Simulation summary

Na2MnP5O15 [P21/m] by r²SCAN+U -> crystallographic density Dx 2.75 g/cm3, signed distance to the hull of all other phases (positive above) -5 meV per atom